{"formula": "VWO5", "sg": "P-1, no. 2", "xc": "r2SCAN+U", "bulk modulus [GPa]": 134}
{"formula": "SrY2Zr6N9", "sg": "C2/m", "case": "element: Sr", "xc": "r2SCAN, harmonic", "lowest optical phonon at Γ (negative if imaginary) by r2SCAN [cm⁻¹]": 127, "highest phonon at Γ without the LO shift by r2SCAN [cm⁻¹]": 536, "lowest phonon among the waves that double the cell (negative if imaginary) by r2SCAN [cm⁻¹]": 86, "most imaginary phonon (negative, or 0 if there is none) by r2SCAN [cm⁻¹]": 0, "top of the phonon spectrum by r2SCAN [cm⁻¹]": 570, "mean phonon frequency by r2SCAN [cm⁻¹]": 321}
{"formula": "Ag4Ru4O13", "sg": "F-43m, no. 216", "xc": "r2SCAN meta-GGA", "bulk modulus [GPa]": 142}
{"formula": "Pb31Se32S", "sg": "C2/m, no. 12", "xc": "HSEsol", "formation energy [eV/atom]": -0.55}
{"formula": "Cr2Al", "sg": "I4/mmm", "xc": "r2SCAN meta-GGA", "density [g/cm³]": 5.43, "energy above competing phases [meV/atom]": 15, "cohesive energy [eV/atom]": 3.66, "states at Fermi level [per eV per atom]": 0.10, "lab value": "density 5.633 g/cm³ (X-ray)"}
{"formula": "SrZr2CN2", "sg": "P-3m1", "case": "(01-11) surface", "xc": "r2SCAN meta-GGA", "work function [eV]": 1.66}
{"formula": "Ni2Pd4AgAu3", "sg": "Pmma, no. 51", "xc": "r2SCAN+rVV10", "bulk modulus [GPa]": 178}
{"formula": "(001) Mg2MnN2 surface", "sg": "C2/m, no. 12", "xc": "r2SCAN+rVV10", "remark": "may be polar", "surface energy [J/m2]": 0.99}
{"formula": "Cs2LaNdSe4", "sg": "P2/m, no. 10", "xc": "r2SCAN+rVV10", "formation energy [eV/atom]": -2.06}
{"formula": "(211) c-trihafnium tetranitride surface", "xc": "DFT (PBEsol)", "remark": "may be polar", "surface energy [J/m2]": 2.33}
{"formula": "NdCuO3", "sg": "Pbcm, no. 57", "xc": "r2SCAN meta-GGA", "volume [Å³/atom]": 13.3}
{"formula": "Zn3Be8GaTe12", "sg": "P1, no. 1", "xc": "r2SCAN meta-GGA", "remark": "or more", "hole mass in the heaviest direction [mₑ]": 50}
{"formula": "Ga3GeSe3", "sg": "R3m, no. 160", "xc": "r2SCAN+rVV10", "bulk modulus [GPa]": 46}
{"formula": "Ti7Tl2Ga2B8", "sg": "Pmn21, no. 31", "xc": "r2SCAN meta-GGA", "bulk modulus [GPa]": 159}
{"formula": "Ti24S25", "sg": "C2", "xc": "r2SCAN meta-GGA", "volume [Å³/atom]": 15.2}
{"formula": "Ca4ZnO5", "sg": "I4, no. 79", "xc": "r2SCANh", "formation energy [eV/atom]": -2.84}
{"formula": "(011) NiIrSn2 surface", "sg": "Pnnm, no. 58", "case": "no spin", "xc": "r2SCAN+rVV10", "surface energy [J/m2]": 1.56}
{"formula": "RbTcO4", "sg": "Pbcn", "xc": "r2SCAN+rVV10", "density [g/cm³]": 3.62, "energy above competing phases [meV/atom]": 21, "cohesive energy [eV/atom]": 4.99}
{"formula": "MnTi3O8", "sg": "P-4m2, no. 115", "xc": "HSE06 hybrid DFT", "calculated band gap [eV]": 1.70}
{"formula": "Ba9MnSn8Ge9", "sg": "R3m, no. 160", "xc": "r2SCAN meta-GGA", "remark": "the magnetic order is undecided", "net magnetic moment [μB/atom]": 0.19}
{"formula": "PdPt5", "sg": "C2/m, no. 12", "xc": "r2SCAN meta-GGA", "volume [Å³/atom]": 15.2}
{"formula": "BiSc3O6", "sg": "Ia-3, no. 206", "xc": "HSE06 hybrid DFT", "calculated least direct gap [eV]": 3.08, "calculated band gap with spin-orbit coupling [eV]": 2.87, "density [g/cm³]": 5.59, "energy above competing phases [meV/atom]": 97}
{"formula": "InZr2N3", "sg": "R-3m", "xc": "r2SCAN meta-GGA", "shear modulus [GPa]": 81, "Young's modulus [GPa]": 208}
{"formula": "MgCd2ZnTe4", "sg": "I-4, no. 82", "xc": "HSE06+D3", "calculated least direct gap [eV]": 2.28, "calculated band gap with spin-orbit coupling [eV]": 1.98, "density [g/cm³]": 5.44, "energy above competing phases [meV/atom]": 22}